First-principles data

We ran PET-MAD-S 1.6 (machine-learned potential) on ordered Mo₀.₅W₀.₅S₃ in P4mm (remark: doubtful: it relaxed to a cell whose proportions differ from the given one's by over 8%) and found that its softest optical mode frequency at q = 0 (negative if unstable) is -62.35 cm^-1. We ran DFT (PBE) on ScSn₂BiO₆ in Imm2 (under 2 GPa pressure) and found that its lattice parameter a is 5.941 Å, its lattice constant b is 8.243 Å, its c is 6.116 Å, its ρ is 6.513 g/cm^3, its mean nearest-neighbor separation is 2.084 Å and its shortest O nearest-neighbour distance is 1.969 Å. We ran DFT-LDA on Sr₂RuSnO₆ in P4/mmm and found that its DOS within ~0.2 eV of EF is 0.399 states/eV per atom. When a nanosheet of ordered WS₁.₅Se₀.₅ (ε = +1.5% along the shortest lattice translation, zero transverse strain) is calculated with PBE0@PBE (remark: doubtful), the EA is 2.95 eV. We ran DFT (r2SCAN) on Ti6CN5 in P2/m (+3% uniaxial strain along [010]) and found that its calculated band-gap energy is 0.00 eV. We ran PET-OMat-S (machine-learned potential) on Mn₆GaSn in P6̄m2 (remark: not the ground state) and found that its incompressibility is 80 GPa. When GeSi₂O₆ in C2 is calculated with rigid-ion Morse (force field), the average volume per atom is 13.7 Å³/atom. When ordered Mg₀.₅Zn₀.₅Se in R3m (+3% [0001] uniaxial strain) is calculated with DFT (PBEsol), the average volume per atom is 24.6 Å³/atom.